crystal  symmetry  method  result
Ta2WMn  Pmma  r2SCAN  nearest-neighbour Ta–Mn distance 2.61 Å; nearest-neighbour Ta–W distance 2.73 Å
CrMnRuGe  F-43m  r2SCAN  free-carrier plasma frequency 3.79 eV; root-mean-square Fermi velocity 4.00 ×10⁵ m/s; λ × ρ_0 14.4 ×10⁻¹⁶ Ω m²; transport spin polarisation 82 %
LiAg3Ru2O6  C2/m  r2SCAN  PDOS(E_F) of silver 4d orbitals per eV per atom of Ag 0.009; PDOS(E_F) of ruthenium 4d orbitals per eV per atom of Ru 0.49; PDOS(E_F) of oxygen 2p orbitals per eV per atom of O 0.041
cubic ZnNi3N  Pm-3m  r2SCAN  bulk modulus B_0 216 GPa
RbTl3Mn2Cl9  P-3m1  r2SCAN  Curie temperature T_C 196 K; T_ord (mean field) 445 K; Curie-Weiss temperature θ_CW 445 K; magnon bandwidth 83 meV
monoclinic CrZnAs2O7  P21/c  r²SCAN+U  volume 12 A^3/atom
C17H15N3O4S  P-1  r²SCAN+rVV10  conduction-band effective mass 9.30 m_e
orthorhombic AgRb2BrF8  Immm  r²SCAN shifted to the HSE06 gap  n_∞ 1.67; ε_inf 2.79; refractive index n (λ = 589 nm) 1.70; double refraction at long wavelengths 0.362; birefringence at 589 nm 0.403; V_d 27
orthorhombic Pt6Sc5Y  Cmmm  r2SCAN  average net Bader charge per Y atom 1.75 e; average net Bader charge per Sc atom 1.68 e; average net Bader charge per Pt atom -1.69 e
tetragonal Au5Y4La  P4/mmm  r2SCAN  lanthanum electric field gradient (V_zz) -8.21 ×10²¹ V/m²; La-site field-gradient asymmetry parameter 0.00; absolute value of the nuclear quadrupole coupling constant of lanthanum 40.9 MHz; highest nuclear quadrupole resonance frequency of lanthanum 8.77 MHz
sarcopside Fe3P2O8  -  r²SCAN+U  phosphorus electric field gradient (V_zz) 2.10 ×10²¹ V/m²; P-site field-gradient asymmetry parameter 0.20
Zn3Al2  P21/m  r2SCAN  elastic stiffness constant C44 19.6 GPa; elastic stiffness constant C55 38.3 GPa; elastic stiffness constant C66 18.1 GPa; elastic stiffness constant C15 -23.6 GPa; elastic stiffness constant C25 -0.4 GPa; elastic stiffness constant C35 28.1 GPa